Simulation summary

Calculations on the (10-10) surface of AgAl (P-3m1, #164) (5.1 Å film) with PBE yield a calculated band gap of 0.0 eV.
With HSE06@PBE, we obtain for a 2D slab of bismuth telluride (R-3m, #166) (2 layers) a calculated smallest direct gap of 0.865 eV. Experiment gives bulk Bi2Te3 (R-3m) a smallest direct gap of 0.18 eV.
With PBE, we obtain for the (11-20) surface of hexagonal MnNiGe (P63/mmc) (4.1 Å film) a work function of 4.6 eV.
Calculations on a neutral La-site vacancy in rhombohedral lanthanum oxyfluoride (24-atom cell) with PBEsol yield a calculated widest gap near the Fermi level of 4.638 eV and a calculated gap between filled and empty levels of 0.145 eV.
Calculations on a vanadium-for-W substitution (site 1 of 3) in ordered W<sub>0.75</sub>Mo<sub>0.25</sub>O<sub>3</sub> (P4, #75) (1 in 6) with r2SCAN (remark: doubtful) yield a net spin moment of the cell of 0.987 μB.
Calculations on a (010)-oriented film of BaScGeSi (about 8 Å thick (on the ordered crystal's own axes)) with PW91 yield a density of states within about 0.2 eV of the Fermi level of 0.952 states/eV per atom.
With PET-OMat-S (machine-learned potential), we obtain for ordered GaP<sub>0.2</sub>As<sub>0.8</sub> (R3m, #160) a lowest optical phonon at the zone centre (negative if imaginary) of 43.23 cm⁻¹.
With MACE-MPA-0 (machine-learned potential), we obtain for HfZrNbN<sub>3</sub> (P2<sub>1</sub>/m, #11) a lowest optical phonon at the zone centre (negative if imaginary) of 90.28 cm⁻¹.
Calculations on the (010) surface of TiPtNiAl<sub>3</sub> (Amm2, #38) (5.8 Å film) with r2SCAN yield a density of states within about 0.2 eV of the Fermi level of 0.554 states/eV per atom.
With PBEsol, we obtain for a neutral Fe-site vacancy in ferric oxide (R-3c, #167) (40-atom cell) a density of states within about 0.4 eV of the Fermi level of 0.736 states/eV per atom, a spin polarisation near the Fermi level of -72.81 %, a net spin moment of the cell of 18 μB and a largest spin moment on one atom of 1.141 μB.
With PBEsol, we obtain for SrSnP (P4/nmm, #129) a formation energy of -0.8 eV/atom.
Calculations on the (11-20) surface of PbAl2HfO6 (P-3m1) (3.5 Å film) with PBE yield an ionization energy of 5.3 eV.
With PET-OMat-S (machine-learned potential), we obtain for Au3Ag2Cu7 (P-4m2) a formation energy of 0.0 eV/atom.
Calculations on an In-for-Sn substitution in ordered Sn<sub>0.5</sub>Si<sub>0.25</sub>Ge<sub>0.25</sub>C (P-4m2, #115) (1 in 8) with r2SCAN (remark: doubtful) yield a net spin moment of the cell of 0.259 μB and a largest spin moment on one atom of 0.047 μB.
With r2SCAN, we obtain for ordered ZnSn<sub>0.5</sub>Ge<sub>0.5</sub>O<sub>3</sub> (Ima2, #46) a mean electron effective mass of 0.32 m_e.
Calculations on TaNbRu2 (P2/m) with PET-OMat-S (machine-learned potential) (remark: without LO-TO splitting) yield a highest zone-center phonon frequency of 230 cm-1.
With PBEsol, we obtain for the (110) surface of rutile titanium dioxide (P4<sub>2</sub>/mnm, #136) (9.7 Å film) a surface energy of 0.9 J/m2. Experimentally, TiO2 (rutile, P42/mnm) has a mean surface energy of 2.2 J/m² (anhydrous surface).
With PBEsol, we obtain for a S-for-N substitution (site 2 of 2) in ScAl<sub>5</sub>N<sub>6</sub> (C2/m, #12) (1 in 18) a calculated widest gap near the Fermi level of 2.573 eV and a calculated gap between filled and empty levels of 0.000 eV.
Calculations on the (111) surface of Ti<sub>3</sub>Ag (Pm-3m, #221) (7.0 Å film) with PBEsol yield a mean distance to the nearest neighbour of 2.816 Å, a distance between the film's outermost nuclei of 4.627 Å and a shortest distance between two atoms of 2.809 Å.
Calculations on the (010) surface of BiSb<sub>3</sub>S<sub>2</sub>Te<sub>4</sub> (Cm, #8) (6.3 Å film) with HSE03 (remark: doubtful: the cells may differ in a second way, such as a distortion that only some of them made, so their differences needn't come from the stated change) yield an ionization energy of 4.6 eV.
Calculations on ordered Hg<sub>0.5</sub>Zn<sub>0.5</sub>S<sub>0.5</sub>Te<sub>0.5</sub> (R3m, #160) with r2SCAN yield a lattice constant a of 4.269 Å and a lattice constant c of 20.70 Å.
Calculations on the (10-10) surface of TaNb<sub>2</sub>N<sub>3</sub> (R32, #155) (4.4 Å film) with rev-vdW-DF2 yield a work function of 4.2 eV.
With PBE, we obtain for a vanadium-for-W substitution in a sheet of tungsten disulfide (1 in 12) a calculated widest gap near the Fermi level of 1.586 eV and a calculated gap between filled and empty levels of 0.000 eV.
Calculations on La<sub>9</sub>Pd<sub>4</sub>Pt<sub>2</sub> (P1, #1) with PBE (remark: doubtful: it includes the strain energy of another functional's geometry) yield a formation energy of -0.7 eV/atom.
Calculations on a neutral C interstitial defect in Ti<sub>5</sub>Ge<sub>3</sub> (P6<sub>3</sub>/mcm, #193) (32-atom cell) with MS2 yield a density of states within about 0.4 eV of the Fermi level of 0.646 states/eV per atom.
With MACE-MPA-0 (machine-learned potential), we obtain for Mg<sub>2</sub>ZnO<sub>3</sub> (Immm, #71) a formation energy of -2.4 eV/atom.
With MACE-MPA-0 (machine-learned potential), we obtain for a Ga-for-Ti substitution in TiSi<sub>2</sub>O<sub>6</sub> (C222, #21) (1 in 4) a substitution energy of 5.5 eV.
Calculations on GaAlAsSb (P3m1) with r2SCAN yield a calculated smallest direct gap of 0.694 eV.
Calculations on a neutral Ge-site vacancy (site 1 of 2) in a sheet of GeAsSe (24-atom cell, from the pure elements) with PBE yield a formation energy of 2.3 eV.
Calculations on the (110) surface of B1 strontium sulfide (6.4 Å film) with PBE yield an ionization energy of 3.8 eV.
With PBEsol, we obtain for a Ga-for-Si substitution in ordered MgSn<sub>0.5</sub>Si<sub>0.5</sub>N<sub>2</sub> (C2, #5) (1 in 4) a calculated widest gap near the Fermi level of 1.862 eV and a calculated gap between filled and empty levels of 0.000 eV.
Calculations on the (110) surface of HfTaNbC<sub>3</sub> (I4mm, #107) (6.7 Å film) with r2SCAN yield a mean distance to the nearest neighbour of 2.180 Å, a distance between the film's outermost nuclei of 4.614 Å and a shortest distance between two atoms of 2.079 Å.